Calculated properties

compound & system & theory & remark & quadrupole coupling C_Q of ¹⁷O [MHz] \\
\hline
a-InGaZnO4 (cooling rate 3 K/ps) & O atom (bonded to 1 In and 3 Zn at 1.93 to 2.15 Å), non-defective cell, melt-quench realization 5 & HSE06 on r²SCAN geometries & such values missed their lab check; a learned potential made the glass & -3.13 \\